Calculated properties

Compound; System; Functional; Remark; Result
reaction AlCpCl* → AlCl* + (Cp)* on Al-terminated D023-ZrAl3(110); -; harmonic transition-state theory on rev-vdW-DF2; this method missed its lab check on barriers; "log10 of the forward rate constant in s⁻¹ (200 °C) 9.0; log10 of the forward rate constant in s⁻¹ (300 °C) 9.6; log10 of the forward rate constant in s⁻¹ (400 °C) 10.1; log10 of the backward rate constant in s⁻¹ (300 °C, per site at unit coverages) 11.4"
H abstraction from CH3CH2OH* forming CH3CH2O* and H* on Mo(110) functionalized with 2.3 acac per nm²; 1.75 nm² cell, acac: acetylacetonate; harmonic transition-state theory on rev-vdW-DF2; "this method missed its lab check on clean surfaces' barriers; the layer has a lower arrangement that the search missed; the barrier may be too high, as the path starts above the reactants' lowest state"; "log10 of the forward rate constant in s⁻¹ (200 °C) 8.4; log10 of the forward rate constant in s⁻¹ (300 °C) 9.2; log10 of the forward rate constant in s⁻¹ (400 °C) 9.9; log10 of the backward rate constant in s⁻¹ (300 °C, per site at unit coverages) -3.6"
decomposition of adsorbed TiF4 to adsorbed TiF3 and adsorbed F on aluminum-terminated Al3Ti(110) with 17.1 preadsorbed aluminum atoms per square nanometer; A = 1.4 nm²; harmonic transition-state theory on optB88-vdW//rev-vdW-DF2; "the same calculation in rev-vdW-DF2 missed its lab check on clean surfaces' barriers; a structure isn't fully relaxed; DFT didn't follow the whole path; may be too fast, as any rise to the separated fragments isn't counted"; "log10 of the forward rate constant in s⁻¹ (200 °C) 11.3; log10 of the forward rate constant in s⁻¹ (300 °C) 11.4; log10 of the forward rate constant in s⁻¹ (400 °C) 11.5; log10 of the reaction probability per collision from the gas (300 °C) 0.0"
elementary step *CH3NH → *CH3N + *H over Sc/Si-terminated ScSi(010) (lattice parameters ordered c < a < b); -; harmonic transition-state theory on rev-vdW-DF2; this method missed its lab check on barriers; "log10 of the forward rate constant in s⁻¹ (200 °C) -2.0; log10 of the forward rate constant in s⁻¹ (300 °C) 0.6; log10 of the forward rate constant in s⁻¹ (400 °C) 2.4; log10 of the backward rate constant in s⁻¹ (300 °C, per site at unit coverages) 3.3"
AlH(CH3)2(ad) → Al(CH3)2(ad) + H(ad) on Al/Co-terminated CoAl(110) precovered with 6.6 × 10¹⁴ Cl atoms/cm²; A = 0.91 nm²; harmonic transition-state theory on RPBE//rev-vdW-DF2; -; "log10 of the forward rate constant in s⁻¹ (200 °C) 10.7; log10 of the forward rate constant in s⁻¹ (300 °C) 11.1; log10 of the forward rate constant in s⁻¹ (400 °C) 11.3; log10 of the backward rate constant in s⁻¹ (300 °C, per site at unit coverages) 5.1; log10 of the reaction probability per collision from the gas (300 °C, if the layer doesn't block it) -0.3"
the reaction SiCl3CH3* → SiCl2CH3* + Cl* on Co(0001); -; harmonic transition-state theory on optB88-vdW//rev-vdW-DF2; "the same calculation in rev-vdW-DF2 missed its lab check on barriers; further bonds break past the saddle"; "log10 of the forward rate constant in s⁻¹ (200 °C) 6.0; log10 of the forward rate constant in s⁻¹ (300 °C) 7.1; log10 of the forward rate constant in s⁻¹ (400 °C) 7.9; log10 of the backward rate constant in s⁻¹ (300 °C, per site at unit coverages) -4.9; log10 of the reaction probability per collision from the gas (300 °C) -4.1"
the reaction Ta(CH3)2(NH)* → Ta(CH3)2* + NH* on N-terminated ε-TaN(10-11); -; harmonic transition-state theory on rev-vdW-DF2; "this method missed its lab check on barriers; the saddle has no imaginary mode on a rigid slab"; "log10 of the forward rate constant in s⁻¹ (200 °C) 1.9; log10 of the forward rate constant in s⁻¹ (300 °C) 3.8; log10 of the forward rate constant in s⁻¹ (400 °C) 5.1; log10 of the backward rate constant in s⁻¹ (300 °C, per site at unit coverages) 8.0"
ring-opening reaction of cyclo[C(CH3)(NCH3)N(CH3)SiH]* to adsorbed SiHC(CH3)(NCH3)2 over Ni(111); -; harmonic transition-state theory on RPBE//rev-vdW-DF2; "only an estimate, as no saddle converged; further bonds break past the saddle"; "log10 of the forward rate constant in s⁻¹ (200 °C) -5.4; log10 of the forward rate constant in s⁻¹ (300 °C) -2.3; log10 of the forward rate constant in s⁻¹ (400 °C) 0.0; log10 of the backward rate constant in s⁻¹ (300 °C) 5.8"
reaction Al(CH3)(Cp)* → Al(Cp)* + CH3* on Al-terminated Ni2Al3(10-11); -; harmonic transition-state theory on rev-vdW-DF2; "this method missed its lab check on barriers; the barrier may be too low, as DFT didn't follow the whole path"; "log10 of the forward rate constant in s⁻¹ (200 °C) 9.5; log10 of the forward rate constant in s⁻¹ (300 °C) 10.3; log10 of the forward rate constant in s⁻¹ (400 °C) 11.0; log10 of the backward rate constant in s⁻¹ (300 °C, per site at unit coverages) 5.6"
the reaction Ti(N(CH3)2)3(Cp)* → Ti(CH3NCH2)(N(CH3)2)2(Cp)* + H* on Si-terminated C54-TiSi2(111) precovered with 8.8 Si per nm²; 1.82 nm² cell; harmonic transition-state theory on RPBE//rev-vdW-DF2; "the barrier may be too high, as the path starts above the reactants' lowest state; the search may have missed a lower arrangement of the layer; may be too fast, as any rise to the separated fragments isn't counted; the reactant is unbound in this method, so this means little"; "log10 of the forward rate constant in s⁻¹ (200 °C) 6.0; log10 of the forward rate constant in s⁻¹ (300 °C) 7.4; log10 of the forward rate constant in s⁻¹ (400 °C) 8.3"
the reaction CHCHCCH* → C2H2* + CHC* on Ir(100); -; harmonic transition-state theory on RPBE//rev-vdW-DF2; -; "log10 of the forward rate constant in s⁻¹ (200 °C) 1.0; log10 of the forward rate constant in s⁻¹ (300 °C) 3.2; log10 of the forward rate constant in s⁻¹ (400 °C) 4.7; log10 of the backward rate constant in s⁻¹ (300 °C, per site at unit coverages) -0.5"
SiH3Cl* dissociation to SiH3* + Cl* on the (111) face of Si-terminated NiSi2 carrying 5.2 CH2CHCH2 per nm²; A = 1.15 nm²; harmonic transition-state theory on rev-vdW-DF2; "this method missed its lab check on clean surfaces' barriers; the surface itself rearranges; the layer has a lower arrangement that the search missed; the layer rearranges into a higher form than its reference, and a lower one may exist; the search may have missed a lower arrangement of the layer; only an estimate, as no saddle converged"; "log10 of the forward rate constant in s⁻¹ (200 °C) -12.6; log10 of the forward rate constant in s⁻¹ (300 °C) -8.5; log10 of the forward rate constant in s⁻¹ (400 °C) -5.6; log10 of the backward rate constant in s⁻¹ (300 °C, per site at unit coverages) -10.1"
reaction Rh(C2H4)2(Cp)* + O* → Rh(C2H4)2* + cyclo[CH(O)CHCHCHCH]* on Rh(111) precovered with 5.1 O per nm²; A = 1.57 nm²; harmonic transition-state theory on rev-vdW-DF2; "this method missed its lab check on clean surfaces' barriers; only an estimate, as no saddle converged; may be too fast, as any rise to the separated fragments isn't counted"; "log10 of the forward rate constant in s⁻¹ (200 °C, per site at unit coverages) -0.9; log10 of the forward rate constant in s⁻¹ (300 °C, per site at unit coverages) 1.6; log10 of the forward rate constant in s⁻¹ (400 °C, per site at unit coverages) 3.3"
CH3CH2CH2CH2* → CH3CH2CH2CH* + H*, Al/Cu-terminated η2-CuAl(001), axes b < c < a; -; harmonic transition-state theory on r2SCAN+rVV10//rev-vdW-DF2; "the same calculation in rev-vdW-DF2 missed its lab check on barriers; the barrier may be too low, as DFT didn't follow the whole path"; "log10 of the forward rate constant in s⁻¹ (200 °C) -5.8; log10 of the forward rate constant in s⁻¹ (300 °C) -2.5; log10 of the forward rate constant in s⁻¹ (400 °C) -0.3; log10 of the backward rate constant in s⁻¹ (300 °C, per site at unit coverages) 3.1"
dissociation of adsorbed NO into adsorbed N and O on Si-terminated HfSi(210), lattice axes ordered b < c < a; -; harmonic transition-state theory on rev-vdW-DF2; this method missed its lab check on barriers; "log10 of the forward rate constant in s⁻¹ (200 °C) 8.2; log10 of the forward rate constant in s⁻¹ (300 °C) 9.1; log10 of the forward rate constant in s⁻¹ (400 °C) 9.8; log10 of the backward rate constant in s⁻¹ (300 °C, per site at unit coverages) -18.2"
reaction HfH(cyclo[CCHCHCHCH])* → Hf(cyclo[CCHCHCHCH])* + H* on Hf/N-terminated HfN(100); -; harmonic transition-state theory on r2SCAN+rVV10//rev-vdW-DF2; the same calculation in rev-vdW-DF2 missed its lab check on barriers; "log10 of the forward rate constant in s⁻¹ (200 °C) -1.1; log10 of the forward rate constant in s⁻¹ (300 °C) 1.4; log10 of the forward rate constant in s⁻¹ (400 °C) 3.2; log10 of the backward rate constant in s⁻¹ (300 °C, per site at unit coverages) 8.3"